Simulation summary

| Compound | Case | Theory | Remark | Result |
|---|---|---|---|---|
| F⁻-mediated Si–Si scission of Si(OH)3-Si(GeH3)3 (a cluster representing SiGe) in aqueous medium | 3 added explicit waters, c(etchant) = 1 mol/L, along the associative path | PBE0-D3(BJ)/SMD//B3LYP-D4 | this method missed its lab check; the change with temperature is unreliable | log10(k_Eyring/s⁻¹) per bond at 80 °C with 1 mol/L etchant 4.1 |
| aqueous-phase reaction of NH2O⁻ with the hydrogen-terminated Si10 cage that cleaves the SiF2-Si bond at an edge site representing the (100) surface | 3 added explicit waters, c(etchant) = 1 mol/L, along the associative path | LC-ωPBE-D3(BJ)/SMD//B3LYP-D4 | this method missed its lab check; the change with temperature is unreliable | log10(k_Eyring/s⁻¹) per bond at 80 °C with 1 mol/L etchant 6.9 |
| the aqueous cleavage of the Si-N bond of Si(NH2)3-NH2 (a cluster model of silicon nitride) by HF2⁻ | 2 further explicit waters, etchant at 1 mol/L, associative path | r2SCAN-D4/SMD//B3LYP-D4 | this method missed its lab check; the change with temperature is unreliable; ωB97M-V's Si-N barriers are far below those from measured etch rates | log10(k_Eyring/s⁻¹) per bond at 80 °C with 1 mol/L etchant 5.8 |
| Si–N bond cleavage in SiF3-N(CH3)SiH3 (a cluster model of SiCN) by HF together with H3O⁺ in aqueous solution | associative mechanism, 3 additional explicit waters, preformed etchant complex at 1 mol/L | ωB97M-V/C-PCM//B3LYP-D4 | this method missed its lab check; the change with temperature is unreliable; rough, as its top isn't a saddle; ωB97M-V's Si-N barriers are far below those from measured etch rates | per-bond log10 TST rate (rate in s⁻¹) for 1 M preassociated etchant at T = 80 °C 2.0 |
| F⁻ attack on a GeH2(SiH3)-SiH3 cluster representing SiGe with Ge–Si bond rupture in aqueous medium | no additional explicit H2O molecules, 1 mol/L etchant, direct route without an adduct | ωB97M-V/C-PCM//B3LYP-D4 | this method missed its lab check; the change with temperature is unreliable; rough, as its top isn't a saddle; with so few waters the barrier may be far off; ωB97M-V's barriers for Ge and SiGe are far above those from measured etch rates | log10(k_Eyring/s⁻¹) per bond at 80 °C with 1 mol/L etchant -2.1 |
| cleavage of the Si–N bond in the silicon nitride model cluster Si(NH2)(OH)2-NHSiH3 by aqueous HF2⁻ in the presence of NH4⁺ | associative mechanism, 3 additional explicit waters, preformed etchant complex at 1 mol/L | LC-ωPBE-D3(BJ)/SMD//B3LYP-D4 | this method missed its lab check; the change with temperature is unreliable; probably overstates the barrier, as another protonated group would leave first; ωB97M-V's Si-N barriers are far below those from measured etch rates | per-bond log10 TST rate (rate in s⁻¹) for 1 M preassociated etchant at T = 80 °C 6.0 |
| water-induced Si–O bond scission of Si(OH)3-OH in aqueous medium | 1 M etchant, no further explicit water, associative path | r2SCAN-D4/SMD//B3LYP-D4 | this method missed its lab check; the change with temperature is unreliable | log10 of the reaction rate per bond in 1/s from the Eyring equation for pure water at 80 °C -7.3; log10 of the reaction rate per bond in 1/s from the Eyring equation for pure water at 160 °C -4.6 |
| hydrolysis of the Si–N bond in the silicon nitride cluster model Si(NH2)3-NH2 by water in aqueous solution | microsolvated by 2 additional waters, in pure water, associative channel | DLPNO-CCSD(T)/CBS//B3LYP-D4 plus ωB97M-V/SMD solvation | this method missed its lab check; the change with temperature is unreliable; ωB97M-V's Si-N barriers are far below those from measured etch rates | log10 of the reaction rate per bond in 1/s from the Eyring equation for pure water at 80 °C -1.7; log10 of the reaction rate per bond in 1/s from the Eyring equation for pure water at 160 °C -0.5 |
| GeH(GeH3)(OH)-GeH3 as a germanium cluster model, Ge-Ge bond oxidized by CH3CO3H(aq) with HF(aq) | microsolvated by 3 additional waters, 1 M etchant with its components preassociated, oxidation via a stepwise route | LC-ωPBE-D3(BJ)/SMD//B3LYP-D4 | this method missed its lab check; the change with temperature is unreliable; B3LYP-D4 and ωB97M-V disagree, so the saddle may be misplaced; ωB97M-V's barriers for Ge and SiGe are far above those from measured etch rates | per-bond log10 TST rate (rate in s⁻¹) for 1 M preassociated etchant at T = 80 °C -8.3 |
| Si–O bond cleavage in SiF3-OSiH3 (a cluster model of SiO2) by H3PO4 together with H3O⁺ in aqueous solution | associative mechanism, 3 additional explicit waters, preformed etchant complex at 1 mol/L | LC-ωPBE-D3(BJ)/SMD//B3LYP-D4 | this method missed its lab check; the change with temperature is unreliable; rough, as its top isn't a saddle | per-bond log10 TST rate (rate in s⁻¹) for 1 M preassociated etchant at T = 80 °C 2.6; per-bond log10 TST rate (rate in s⁻¹) for 1 M preassociated etchant at T = 160 °C 2.6 |
| aqueous OH⁻ etching of the Si-O bond of Si(CH3)2-O in the ring cluster Si(CH3)2O(SiH2O)3 (model of a low-k organosilicate dielectric) | 3 added explicit waters, c(etchant) = 1 mol/L, along the associative path | PBE0-D3(BJ)/SMD//B3LYP-D4 | this method missed its lab check; the change with temperature is unreliable | log10(k_Eyring/s⁻¹) per bond at 80 °C with 1 mol/L etchant 0.3 |
| water-phase oxidation of Si-Si in the silicon model cluster SiH(SiH3)2-SiH3 by H2O2 with the H3O⁺ cation | 3 additional explicit water molecules, 1 M preassociated etchant, single-step oxidation | ωB97M-V/SMD//B3LYP-D4 | this method missed its lab check; the change with temperature is unreliable | per-bond log10 TST rate (rate in s⁻¹) for 1 M preassociated etchant at T = 80 °C -8.6 |